Simulation summary

Ti5Fe in P4/mmm; AM05; DOS near EF (about ±0.2 eV) 1.208 states/eV per atom
HfTiPt2W2 in Imm2; r²SCAN; DOS near EF (about ±0.2 eV) 0.958 states/eV per atom
ZnRu2B2 in P4/mbm, on the lattice of MgRu2B2; AM05; DOS near EF (about ±0.2 eV) 0.394 states/eV per atom
Ta-Ru-Pt-Pd compound TaRuPtPd in Pmmm; LDA; DOS near EF (about ±0.2 eV) 0.663 states/eV per atom; mean carrier speed at the Fermi energy 3.469 10⁵ m/s
AgZrZnSn in Pmmm, on the lattice of MgZrZnSn; HSEsol; DOS near EF (about ±0.2 eV) 0.281 states/eV per atom; mean carrier speed at the Fermi energy 7.672 10⁵ m/s
Ti-Ru-Al compound Ti2RuAl in Immm; HSE06; DOS near EF (about ±0.2 eV) 0.502 states/eV per atom; mean carrier speed at the Fermi energy 4.094 10⁵ m/s
Ti-V-Nb compound TiVNb6 in P4/mmm, in the TiVMo6 lattice; r²SCAN; DOS near EF (about ±0.2 eV) 1.417 states/eV per atom
SnGe in Pmma; TM; DOS near EF (about ±0.2 eV) 0.082 states/eV per atom
Ba-La-Ag-Sn compound BaLaAg2Sn2 in P-3m1; PBEsol+SOC; DOS near EF (about ±0.2 eV) 0.403 states/eV per atom
WMoSiGe3 in Cm; SCAN; DOS near EF (about ±0.2 eV) 0.132 states/eV per atom
CrB-type CaSi in Cmcm, [100] axis strained uniaxially by -2%; r²SCAN; DOS near EF (about ±0.2 eV) 0.387 states/eV per atom; mean carrier speed at the Fermi energy 4.030 10⁵ m/s; unscreened plasma energy averaged over polarisation directions 2.906 eV; (ρλ)_avg over directions 28.91 10⁻¹⁶ Ω m²; strain energy Es 2.729 meV per atom; stress along the uniaxial loading direction (positive for tension) -1.849 GPa
W-Mo-Ru-Ag compound WMoRu5Ag in Amm2; HSE06; DOS near EF (about ±0.2 eV) 0.470 states/eV per atom
Mo-Mn-Al compound MoMn2Al in Fm-3m, biaxially strained by -4.5% in the (001) plane, cell otherwise fixed; LAK (remark: doubtful); DOS near EF (about ±0.2 eV) 0.390 states/eV per atom; mean carrier speed at the Fermi energy 3.600 10⁵ m/s; spin polarization around the Fermi energy -11.18 %; max. atomic spin moment ms 3.472 μB; strain energy Es 57.05 meV per atom; average in-plane stress (tensile positive) -14.68 GPa
Hf-Pt-Cu compound HfPtCu4 in F-43m; WC; DOS near EF (about ±0.2 eV) 0.436 states/eV per atom
yttrium niobium silicide (YNbSi) in P4/nmm; LDA; DOS near EF (about ±0.2 eV) 1.035 states/eV per atom
Ta-Nb-Mo-Ni compound TaNbMoNi in F-43m; sX-LDA; DOS near EF (about ±0.2 eV) 0.764 states/eV per atom; mean carrier speed at the Fermi energy 4.515 10⁵ m/s
lithium gold silicide (Li2AuSi) in F-43m, in the Li2AuGe lattice; optB88-vdW; DOS near EF (about ±0.2 eV) 0.285 states/eV per atom; mean carrier speed at the Fermi energy 8.959 10⁵ m/s
PdNi2Ga in P4/mmm; PBEsol; DOS near EF (about ±0.2 eV) 0.906 states/eV per atom; mean carrier speed at the Fermi energy 2.549 10⁵ m/s; spin polarization around the Fermi energy -42.15 %; polycrystalline shear modulus in the Voigt-Reuss-Hill approximation 75.79 GPa; polycrystalline Young's modulus (Hill) 201.6 GPa; elastic stiffness constant C11 255.9 GPa
TiCo2Si in Fm-3m; r²SCAN; DOS near EF (about ±0.2 eV) 0.213 states/eV per atom; mean carrier speed at the Fermi energy 4.152 10⁵ m/s; spin polarization around the Fermi energy 100 %; max. atomic spin moment ms 1.164 μB
Ru-Rh compound RuRh3 in I4/mmm; r²SCAN; DOS near EF (about ±0.2 eV) 1.182 states/eV per atom; mean carrier speed at the Fermi energy 4.999 10⁵ m/s; unscreened plasma energy averaged over polarisation directions 8.759 eV; in-plane Drude plasma frequency 8.984 eV; ħω_p,c 8.290 eV; (ρλ)_avg over directions 3.931 10⁻¹⁶ Ω m²
Ti-W compound Ti2W in P-3m1; OFR2; DOS near EF (about ±0.2 eV) 1.376 states/eV per atom; mean carrier speed at the Fermi energy 2.764 10⁵ m/s
CaCu4As2 in R-3m; LDA; DOS near EF (about ±0.2 eV) 0.219 states/eV per atom
barium cerium ruthenium oxide (Ba2CeRuO6) in Fm-3m; LDA; DOS near EF (about ±0.2 eV) 0.485 states/eV per atom; spin polarization around the Fermi energy -54.33 %; max. atomic spin moment ms 1.081 μB
Mg-Ir-Cu compound MgIrCu2 in P4/mmm; HISS; DOS near EF (about ±0.2 eV) 0.398 states/eV per atom; mean carrier speed at the Fermi energy 6.270 10⁵ m/s